Simulation summary

[DFT (r2SCAN)] orthorhombic Ge₂MnNi₁₂Si₁₀ (space group Pmmm): bulk modulus B_0 = 181 GPa
[HSE06+D3] monoclinic AgCl₁₅Mn₁₆O₄₈ (space group Pm): calculated energy band gap = 1.24 eV
[the study of adsorption in HSE06 (starting from r²SCAN+rVV10's structures)] tetragonal AgMg₂RhSb₂ (110) surface (space group I-42d): E_ads(H) from HSE06 = -0.38 eV
[RPBE] cubic MnO₄V₂ (311) surface, slab: large: RPBE adsorption energy of H = -0.76 eV
[r²SCAN+rVV10] triclinic S₄Se₃W₂ (space group P1), non-spin-polarized: calculated energy band gap = 1.28 eV
[DFT (r2SCAN)] orthorhombic GeTi₂ (space group Pnma): elastic shear modulus = 73 GPa, Young's modulus = 185 GPa
[r²SCANh] rhombohedral Ga₂₄In₈IrP₃₁ (space group R3m): calculated electronic band gap E_g with SOC included = 1.78 eV, density = 4.52 g/cc, E_compound − E_competing phases = 71 meV/atom
[DFT (r2SCAN)] orthorhombic In₂Ta₉TlW₆ (space group Pmmn): density = 15.54 g/cc, E_compound − E_competing phases = 29 meV/atom, cohesive energy E_c = 7.07 eV per atom, total density of states (TDOS) at E_F = 0.77 per eV per atom
[DFT (r2SCAN)] orthorhombic AuCaH (space group Cmcm): total magnetic moment per atom = 0.00 μ_B/atom
[the study of a defect in DD-RSH-CAM (with r²SCAN+rVV10's lattice and size correction)] CuC2N3 (space group Cmcm), N vacancy: defect acceptor level above the VBM (DD-RSH-CAM) = 3.35 eV, depth of the deepest CTL from the closest band edge (DD-RSH-CAM functional) = 2.10 eV, E_C − E_D of the anion vacancy (DD-RSH-CAM) = 2.10 eV
[hybrid DFT (HSE06)] tetragonal Ni₂Sb₄Te₄Th₅ (space group I-4): calculated energy band gap = 0.42 eV
[r²SCANh] tetragonal CuS₁₆TlZn₁₄ (space group P-4m2): total magnetic moment per atom = 0.00 μ_B/atom
[DFT (r2SCAN)] cubic Al₃Ru₅ (space group Im-3m): elastic shear modulus = 118 GPa, Young's modulus = 303 GPa
[DFT (r2SCAN)] trigonal C₁₅LiNb₁₂S₆Ta₆ (space group P31m): Wulff shape flatness = 6.96, fractional area of the dominant set of symmetry-equivalent faces on the Wulff polyhedron = 79 %, formation energy at a particle size of 5 nm = -0.728 eV per atom
[DFT (r2SCAN)] Mg3Be8Al6Si2N16 (space group P-3m1): total magnetic moment per atom = 0.00 μ_B/atom
[DFT (r2SCAN)] orthorhombic Al₂MgN₆Ta₂W (space group Cmcm): cell volume per atom = 9.5 Å3/atom